* B4 Fe1 Mn1 Re2 in Pm, monoclinic: PBEsol mixing energy relative to Mn3FeB4 and Re3FeB4 in the Pm structure -10.76 meV/atom, Voigt-Reuss-Hill Poisson ratio ν_VRH 0.306, longitudinal sound speed in the polycrystalline material 6.551 km s⁻¹, transverse wave speed c_T in a polycrystalline solid 3.464 km s⁻¹, Debye temperature from elastic constants 555.4 K